InAs (indium arsenide), Rh substitutional on In | HSE06 (remark: a lower state may be missing; this method missed its lab check) | highest stable charge 1 e | lowest stable charge 0.00 e
the gas-phase dissociative ionization e⁻ + Si(OMe)2(OiPr) → Si(OMe)(OiPr) + OCH3⁺ (rearranged) + 2 e⁻ | r2SCAN-D4//ωB97X-D3(BJ) (remark: not checked against measurements) | thermochemical threshold energy at 0 K 10.33 eV